Calculated properties

formula & symmetry & method & bulk modulus B0 [GPa] \\
\hline
rhombohedral Cd6HgS7 & R3m & Stillinger-Weber (force field) & 62 \\
FeCoIn & I4mm & DFT-LDA & 161 \\
CaIn2BaCl6 & R3 & PET-OMAD-S (machine-learned potential) & 19 \\
Zr4GeC2Se & P-6m2 & r2SCAN meta-GGA & 154 \\
Ta4Pd & I4/m & PET-OMat-S (machine-learned potential) & 193 \\
cubic Zr3Ga & Pm-3m & SevenNet-0 (machine-learned potential) & 101 \\
rhombohedral Al5As4Sb & R-3m & PET-OMAD-S (machine-learned potential) & 75 \\
trigonal Fe7Ni2 & P-31m & MEAM (force field) & 174 \\